According to DFT-HSE06, the (110) Ag<sub>2</sub>Al<sub>2</sub>Se<sub>3</sub>S surface (C2) (Ag-terminated, with Se beneath, from the bulk band edges) has an E<sub>vac</sub> − E<sub>VBM</sub> of 6.2 eV.
According to r²SCAN+U, the (1-11) SnW<sub>3</sub>(PO<sub>4</sub>)<sub>6</sub> surface (P1) (terminated by 2 O, with O beneath, from the bulk band edges) has an E<sub>vac</sub> − E<sub>VBM</sub> of 7.2 eV.
At the DFT-HSE06 level, the (111) La<sub>3</sub>Gd<sub>5</sub>O<sub>12</sub> surface (I2<sub>1</sub>2<sub>1</sub>2<sub>1</sub>) (terminated by 2 O, with O beneath, from the bulk band edges) shows an E<sub>vac</sub> − E<sub>VBM</sub> of 6.3 eV.
At the DFT-HSE06 level, the (010) Mn<sub>2</sub>HfWO<sub>8</sub> surface (Cmmm) (terminated by 2 O, with Mn<sub>2</sub>HfWO<sub>4</sub> beneath, from the bulk band edges) shows an E<sub>vac</sub> − E<sub>VBM</sub> of 7.8 eV.
According to r²SCAN+U, the (010) Fe<sub>11</sub>O<sub>12</sub> surface (P-1) (Fe<sub>4</sub>O<sub>3</sub>-terminated, with O beneath, from the bulk band edges) has an E<sub>vac</sub> − E<sub>VBM</sub> of 3.7 eV.
At the DFT-r2SCAN level, the (100) LaCu<sub>7</sub>O<sub>12</sub> surface (Im-3) (LaCu<sub>3</sub>O<sub>4</sub>-terminated, with 2 O beneath, from the bulk band edges) shows an E<sub>vac</sub> − E<sub>VBM</sub> of 4.7 eV.
At the DFT-r2SCAN level, the (01-11) CaCu<sub>2</sub>F<sub>9</sub> surface (P321) (terminated by a half-occupied layer of F, with F and 3 F beneath, from the bulk band edges) (remark: The work function lies outside the usual range, so it may be wrong; The electron affinity lies outside the usual range, so it may be wrong) shows an E<sub>vac</sub> − E<sub>VBM</sub> of 9.3 eV.
At the DFT-HSE06 level, the (100) CaAgF<sub>3</sub> surface (Pnma) (terminated by 2 F, with AgF beneath, from the bulk band edges) shows an E<sub>vac</sub> − E<sub>VBM</sub> of 7.3 eV.
According to DFT-HSE06, the (001) monoclinic PdSe<sub>2</sub> surface (Se-terminated, with Pd beneath, from the bulk band edges) has an E<sub>vac</sub> − E<sub>VBM</sub> of 5.8 eV.
According to DFT-HSE06, the (010) Na<sub>2</sub>CN<sub>2</sub> surface (C2/m) (Na<sub>2</sub>CN<sub>2</sub>-terminated, with Na<sub>2</sub>CN<sub>2</sub> beneath, from the bulk band edges) has an E<sub>vac</sub> − E<sub>VBM</sub> of 5.1 eV.
According to r²SCAN+rVV10, the (110) sulvanite Cu<sub>3</sub>NbTe<sub>4</sub> surface (terminated by a half-occupied layer of Cu<sub>2</sub>Te<sub>2</sub>, with CuNbTe<sub>2</sub> beneath, from the bulk band edges) has an E<sub>vac</sub> − E<sub>VBM</sub> of 4.6 eV.
At the DFT-HSE06 level, the (10-10) SrNi<sub>2</sub>F<sub>6</sub> surface (P-31m) (terminated by a half-occupied layer of SrF<sub>2</sub>, with Ni beneath, from the bulk band edges) shows an E<sub>vac</sub> − E<sub>VBM</sub> of 7.7 eV.
According to r²SCAN+U, the (10-1) Cs<sub>2</sub>CrH<sub>4</sub>F<sub>10</sub> surface (P2<sub>1</sub>/c) (H-terminated, with F, F and F beneath, from the bulk band edges) has an E<sub>vac</sub> − E<sub>VBM</sub> of 8.2 eV.
According to DFT-HSE06, the (100) surface of MgP2O6 (C2/c) (ending in 2 O over P and O, from the bulk band edges) has an E<sub>vac</sub> − E<sub>VBM</sub> of 12.2 eV.
At the DFT-r2SCAN level, the (110) surface of Ag2TiO3 (C2/c) (ending in Ag over O, from the bulk band edges) shows an E<sub>vac</sub> − E<sub>VBM</sub> of 6.1 eV.
At the DFT-HSE06 level, the (10-11) GaAlO<sub>3</sub> surface (R32) (O-terminated, with Al beneath, from the bulk band edges) shows an E<sub>vac</sub> − E<sub>VBM</sub> of 9.2 eV.
At the DFT-HSE06 level, the (10-11) surface of Nb2Ru3Ge2 (R3m) (ending in Nb over Ru, Ge, Ru, Nb and Ru, from the bulk band edges) shows an E<sub>vac</sub> − E<sub>VBM</sub> of 3.6 eV.
According to r²SCAN+rVV10, the (010) AgAlTeS surface (Cc) (Ag-terminated, with Te beneath, from the bulk band edges) has an E<sub>vac</sub> − E<sub>VBM</sub> of 5.7 eV.
At the DFT-r2SCAN level, the (101) PbZr<sub>3</sub>O<sub>7</sub> surface (P2<sub>1</sub>/m) (O-terminated, with PbZr beneath, from the bulk band edges) shows an E<sub>vac</sub> − E<sub>VBM</sub> of 5.7 eV.
According to DFT-HSE06, the (110) NaCdVO<sub>4</sub> surface (Cmcm) (terminated by a half-occupied layer of Cd, with O beneath, from the bulk band edges) has an E<sub>vac</sub> − E<sub>VBM</sub> of 7.2 eV.
According to DFT-HSE06, the (51-1) Ca<sub>5</sub>MnO<sub>6</sub> surface (C2/m) (Ca<sub>5</sub>MnO<sub>6</sub>-terminated, with Ca<sub>5</sub>MnO<sub>6</sub> beneath, from the bulk band edges) has an E<sub>vac</sub> − E<sub>VBM</sub> of 4.1 eV.
At the DFT-HSE06 level, the (211) Nd<sub>3</sub>Au<sub>3</sub>Bi<sub>4</sub> surface (I-43d) (Bi-terminated, with Nd beneath, from the bulk band edges) (remark: 4f levels left out) shows an E<sub>vac</sub> − E<sub>VBM</sub> of 4.3 eV.
According to DFT-r2SCAN, the (010) LaSi<sub>3</sub>N<sub>5</sub> surface (P2<sub>1</sub>2<sub>1</sub>2<sub>1</sub>) (La-terminated, with N, Si and N beneath, from the bulk band edges) has an E<sub>vac</sub> − E<sub>VBM</sub> of 3.8 eV.
According to r²SCAN+U, the (001) surface of MnVO4 (Imma) (ending in 2 O over V, from the bulk band edges) has an E<sub>vac</sub> − E<sub>VBM</sub> of 7.7 eV.